Simulation summary

r2SCAN on HSE06 geometries predicts that substitutional Sb on the N site (Sb_N) in wurtzite AlN in P6₃mc, #186 (charge -1, spin 1/2, about Cs symmetry, nucleus: Al with 4 N at 1.86 to 1.90 Å, 4.92 Å from the atom with the most spin, mean of 2 alike) (remark: the sign means little, as η is near 1) has a quadrupole coupling constant CQ(²⁷Al) of -2.28 MHz.